Calculated properties

Mo$_3$Si in Pm$\bar{3}$n, #223, vacancy-mediated W diffusion, on Mo's site, paired with a vacancy of Mo; RPBE on r2SCAN geometries (remark: not checked against measurements; an upper bound; activation energies built on it missed their lab check); migration energy along [100]: 3.00 eV; upper bound on the barrier to 3D long-range migration, E$_m$: 3.20 eV; peak energy of the highest impurity–vacancy exchange step, measured from the most strongly bound impurity–vacancy pair: 1.43 eV
one Ca atom on free-standing monolayer 1T-HfSe2 with one Se vacancy in the upper face; r2SCAN+rVV10 (remark: this method missed its lab check; a site away from the opening is lower); E$_{bind}$ at the most favourable binding site, free-atom reference, positive when bound: 3.26 eV; ΔE at the most stable site vs. bulk Ca: -1.03 eV; lowest-energy-site energy with respect to an adatom on the pristine monolayer: 0.20 eV
4H-SiC in P63mc, S on C's site next to interstitial H, on the quasi-cubic site of C, net spin 0 μB at charge +3 and 1 μB at charge +2; DD-r2SCAN (remark: a lower electronic state was found; it has rearranged away from the named sites; one charge is never the lowest (negative U); the pair isn't bound at some charges; one vibration describes it poorly; such values missed their lab check); electron–phonon coupling strength (Huang–Rhys factor) in charge state +3, from the geometry of charge state +2: 20; effective phonon energy at charge +3, +3/+2 configuration coordinate: 133 meV; effective phonon energy at charge +2, +3/+2 configuration coordinate: 80 meV
hydroxylated monoclinic HfO$_2$ ($\bar{1}$11) facet with 2.3 terminal OH and 2.3 μ-OH groups per nm², C atom (in C4H10Ga; bonded to 3 H and C; 1.4 Å above the adsorbate-free surface's top heavy atom) of the adsorbed product of the step O-H* + GaEt3 → O-GaEt2* + C2H6, coverage 0.76 per nm²; PBEsol ΔSCF on r2SCAN+rVV10 geometries (remark: not checked against measurements; the product may have lower forms); C 1s core-level shift (CLS) referenced to the C atom with 3 H and one C as neighbors in an isolated GaEt3 molecule: -0.62 eV
Ta-doped Σ19(331)[1$\bar{1}$0] symmetric tilt GB of fcc Cu, substituting on the most compressed Cu site, one solute atom per 1.11 nm²; DFT (r2SCAN) (remark: this method missed its lab check); ΔE$_{seg}$ (bulk Cu substitutional reference, negative = exothermic segregation): 0.13 eV
rutile (TiO$_2$), Cr$_\text{Ti}$ defect, net spin 1 μB at charge +1 and 2 μB at charge 0; DFT (r2SCAN) (remark: depends on the cell's size; such barriers missed their lab check, and real ones can be far lower); classical electron-capture energy barrier from the crossing of the configuration-coordinate curves, initial charge +1: 0.22 eV
the reactant complex of the gas-phase protolysis WOCl4 + CH3CH(CH3)OH → WO(CH3CH(CH3)O)Cl3 + HCl, singlet; r2SCAN-D4//ωB97X-D3(BJ) (remark: not checked against measurements); ΔH(298 K) relative to separated reactants: -75.8 kJ mol⁻¹
a-In–Ga–Zn–O with cation ratio In:Ga:Zn = 1:3:6, Zn atom (neighbours O at 1.95, 1.96 and 2.20 Å; H at 1.56 Å; nearest metal Zn at 2.73 Å; 1.56 Å from the defect) at an O vacancy holding one H (charge 0; as H on metal; the missing O was bonded to 1 Ga and 3 Zn; nearest metals Zn at 1.5 Å, Zn at 1.9 Å, Zn at 2.3 Å, Ga at 2.5 Å and In at 3.6 Å); HSE06 on r2SCAN geometries (remark: not checked against measurements; a learned potential made the glass; it may ionize in a larger cell; the isotropic part lacks core polarization; this form is never the stable one in HSE06); isotropic HFCC of ⁶⁷Zn: 72.6 MHz; ⁶⁷Zn HFC tensor principal value of least magnitude: 70.3 MHz; principal ⁶⁷Zn hyperfine coupling constant of intermediate magnitude: 70.4 MHz; principal value of A(⁶⁷Zn) with the largest magnitude: 77.0 MHz
CoSi in P2$_1$3, #198, freestanding (100) thin film (t = 0.66 nm), 12 atomic layers, both faces Co/Si-terminated and cut 0.87 Å above the next Co/Si layer, with 5.2 Cl atoms/nm² adsorbed in an ordered layer on the top face; PBEsol on rescaled r2SCAN geometries (remark: a lower magnetic state may have been missed; functionals differ widely on its moments); max. site magnetic moment: 0.39 Bohr magnetons; lowest site magnetic moment (largest moment taken as positive): -0.13 Bohr magnetons; Σμ_i over all atoms in the 13-atom cell: 0.14 Bohr magnetons
gas-phase ion-pair formation e⁻ + MoEtCl4 → MoEtCl3⁺ (rearranged) + Cl⁻ + e⁻; CCSD(T)//ωB97X-D3(BJ) (remark: not checked against measurements; some of this molecule's thresholds have a large triples correction); thermochemical onset at 0 K: 6.81 eV
AlAs, C$_\text{As}$–H$_\text{i}$ pair, charge -2, C2v symmetry, local vibrational mode: the highest of 14, an asymmetric Al-H-Al stretch; DFT (r2SCAN); harmonic frequency shift on replacing the defect's hydrogen with deuterium: -371.9 cm-1; harmonic isotopic frequency ratio ω_H/ω$_D$ (D substituted for the H atom of the defect): 1.407
the reaction AlH3(N(CH3)3)* → AlH2(N(CH3)3)* + H* on Al-terminated θ-CuAl2(001) precovered with 2.2 hfac per nm², 1.83 nm² cell, hfac: hexafluoroacetylacetonate; r2SCAN+rVV10//rev-vdW-DF2 (remark: the same calculation in rev-vdW-DF2 missed its lab check on clean surfaces' barriers; the layer has a lower arrangement that the search missed; counts from the reactant's rearranged layer; the top may be too high, as its layer is in a higher form than the reactant's; the search may have missed a lower arrangement of the layer); energy of the activated complex relative to the reactant in the gas phase: -1.86 eV